Calculations on thermal atomic layer deposition of rhodium on Rh(111) from alternating pulses of Rh(EtCp)(cod) and H2O (doses: 10 Pa for 2 s then 100 Pa for 10 s, with 5 s purges, cod: 1,5-cyclooctadiene) with a mean-field microkinetic model on optB88-vdW//rev-vdW-DF2 (worse than guessing on published processes) (remark: this model missed its lab check; the model has no sink for the precursor's carbon, so any that stays limits growth; self-limited growth) yield a net areal density of Rh atoms added per cycle at 400 °C of 1.3 atoms/nm².